We ran r²SCAN on Sc₃Se₄(201) surface [#65] (terminated by Sc₃Se₄ over Sc₃Se₄) and found that its outer atoms move out from slab middle (Sc) is -0.18 Å.